We ran EAM (force field) on WCoPt2 (I4/mmm) and found that its C44 is 85.59 GPa, its polycrystalline Poisson's ratio ν (Hill average) is 0.408, its vL (polycrystal) is 4.100 km/s, its vt (polycrystal) is 1.619 km/s and its Debye temperature ΘD from the average sound velocity is 223.6 K.

We ran LDA on NaSe (P63/mmc) and found that its C44 is 13.15 GPa, its polycrystalline Poisson's ratio ν (Hill average) is 0.328, its vL (polycrystal) is 3.567 km/s, its vt (polycrystal) is 1.804 km/s and its Debye temperature ΘD from the average sound velocity is 209.9 K.

When Au4In2SbSn (I4/mmm) is calculated with MACE-MPA-0 (machine-learned potential), the C44 is 2.33 GPa and the polycrystalline Poisson's ratio ν (Hill average) is 0.419.

When Fe2Mg (P63/mmc) is calculated with PET-OMat-S (machine-learned potential), the C44 is 55.08 GPa, the polycrystalline Poisson's ratio ν (Hill average) is 0.234, the vL (polycrystal) is 5.624 km/s, the vt (polycrystal) is 3.314 km/s and the Debye temperature ΘD from the average sound velocity is 455.7 K.

We ran MACE-MPA-0 (machine-learned potential) on CoCrTi2 (P4/mmm) and found that its C44 is 49.65 GPa, its polycrystalline Poisson's ratio ν (Hill average) is 0.347, its vL (polycrystal) is 6.183 km/s, its vt (polycrystal) is 2.994 km/s and its Debye temperature ΘD from the average sound velocity is 422.0 K.

When CoCuTi6 (I4/mmm) is calculated with EAM (force field), the C44 is 80.10 GPa, the polycrystalline Poisson's ratio ν (Hill average) is 0.362, the vL (polycrystal) is 5.523 km/s, the vt (polycrystal) is 2.565 km/s and the Debye temperature ΘD from the average sound velocity is 340.4 K.

When AsCsPb (R3m) is calculated with PET-OMAD-S+D3(BJ) (machine-learned potential), the C44 is 19.49 GPa, the polycrystalline Poisson's ratio ν (Hill average) is 0.273, the vL (polycrystal) is 2.567 km/s, the vt (polycrystal) is 1.434 km/s and the Debye temperature ΘD from the average sound velocity is 146.4 K.

We ran EAM (force field) on FeCo4 (P-3m1) and found that its C44 is 56.54 GPa, its polycrystalline Poisson's ratio ν (Hill average) is 0.354, its vL (polycrystal) is 5.368 km/s, its vt (polycrystal) is 2.549 km/s and its Debye temperature ΘD from the average sound velocity is 381.8 K.

We ran MACE-MPA-0 (machine-learned potential) on AuCo2V2 (P4/mbm) and found that its C44 is 61.26 GPa, its polycrystalline Poisson's ratio ν (Hill average) is 0.329, its vL (polycrystal) is 4.991 km/s, its vt (polycrystal) is 2.522 km/s and its Debye temperature ΘD from the average sound velocity is 358.7 K.

We ran PET-MAD-S 1.6 (machine-learned potential) on InRu2Ta (P4/mmm) and found that its C44 is 87.90 GPa, its polycrystalline Poisson's ratio ν (Hill average) is 0.280, its vL (polycrystal) is 4.981 km/s, its vt (polycrystal) is 2.756 km/s and its Debye temperature ΘD from the average sound velocity is 360.6 K.

We ran PET-OMat-S (machine-learned potential) on Pd8Rh (I4/mmm) and found that its C44 is 73.08 GPa, its polycrystalline Poisson's ratio ν (Hill average) is 0.360, its vL (polycrystal) is 4.386 km/s, its vt (polycrystal) is 2.049 km/s and its Debye temperature ΘD from the average sound velocity is 277.4 K.

When Al12CuNi (R-3) is calculated with PET-OMat-S (machine-learned potential), the C44 is 32.53 GPa, the highest Γ-point phonon frequency of the simulation cell is 353.4 1/cm, the enthalpy of mixing ΔH_mix from the R-3 end members NiAl6 and CuAl6 is 2.313 meV atom⁻¹, the polycrystalline Poisson's ratio ν (Hill average) is 0.361, the vL (polycrystal) is 6.089 km/s and the vt (polycrystal) is 2.837 km/s.